Simulation summary

r²SCAN gives tetragonal Sc3AgO (I4/mcm, #140) an interband ε_2 at 0.5 eV of 29, an interband ε_2 at 0.75 eV of 28, an interband ε_2 at 1 eV of 22, an interband ε_2 at 1.25 eV of 19, an interband ε_2 at 1.5 eV of 19 and an interband ε_2 at 2 eV of 16.
r²SCAN gives Y4Ge2SeS (P2/m) a density of states at the Fermi level of 0.14 per eV per atom.
r²SCAN predicts that monoclinic BaSr4Ir (C2/m, #12) has a worst-axis resistivity scaling figure of merit ρ_0 × λ of 73.5 ×10⁻¹⁶ Ω m² and a spin polarization P of the electric current of -12 %.
r²SCAN gives tetragonal VNi4Ga3 (P4/mmm, #123) a site-averaged V spin moment (incl. induced contributions) of 2.12 μB.